Computed values

Formula, Case, Method, Breaking Al-C bond distance at the TS [Å], "Imaginary frequency of the transition state (magnitude, rigid slab) [1/cm]", net QTAIM charge on the adsorbate in the transition state [e], ΔE_ZPE‡ for the forward reaction [eV]
Al(CH3CH(CH2)CH3)(Me-amd)* → Al(Me-amd)* + CH3CH(CH2)CH3* on the Al/Ru-terminated RuAl(110) surface, "Me-amd: N,N'-dimethylacetamidinate", rev-vdW-DF2, 2.38, 108, 0.79, 0.02